{"compound": "Se", "space_group": "Pm-3m", "method": "PBE+D3(BJ)", "bulk modulus [GPa]": 80, "measured": "Se (P3121): bulk modulus 8.3 GPa (298 K)"}
{"compound": "MnHgS₂", "space_group": "P3m1", "method": "DFT-r2SCAN", "remark": "not the ground state", "magnetic moment [μB per atom]": 1.25}